Computed values

## C$_{5}$Si (P3m1), (0001) plane strained biaxially by -0.75%
GW (G0W0@PBE) results
computed band gap: 1.90 eV

## In$_{3}$GaN$_{3}$As (P3m1), shear strain of +3% between the [0001] and [11$\bar{2}$0] directions
PET-OMAD-S (machine-learned potential) results
lowest optical phonon at the zone centre (negative if imaginary): 41.28 cm⁻¹